DFT results

Compound  Space group  System  Method  Remark  Surface formation energy [J/m²]
monoclinic Al₂MgGeO₆  C2/c, #15  (100) facet, 7.9 Å slab  r2SCAN  doubtful: it includes the strain energy of another functional's geometry  0.4
hexagonal AuBaO₂  P6₃/mmc, #194  (112̄0) facet, 4.2 Å slab  HSE06  doubtful: it includes the strain energy of another functional's geometry  0.3
hexagonal Ta₃Te₄  P6₃/m, #176  (0001) facet, 8.9 Å slab  HSE06  doubtful: it includes the strain energy of another functional's geometry  0.9
Hf2Ru6C  Fm-3m  (111) surface, 9.1 Å film  PBEsol  -  2.8
trigonal Cd₃MgSe₃Te  P3m1, #156  (112̄0) facet, 10.9 Å slab  r2SCAN  -  0.3
trigonal ZnCd₃S₂Te₂  P3m1, #156  (112̄0) facet, 4.3 Å slab  PBEsol+D3(BJ)  doubtful: it includes the strain energy of another functional's geometry  0.5
hexagonal AlCu₃Ti₂  P6₃/mmc, #194  (101̄0) facet, 12.8 Å slab  HSE06  doubtful: it includes the strain energy of another functional's geometry  1.8
tetragonal Cu₄Ni₄Pt  I4/mmm, #139  (100) facet, 15.2 Å slab  MACE-MPA-0 (machine-learned potential)  -  2.0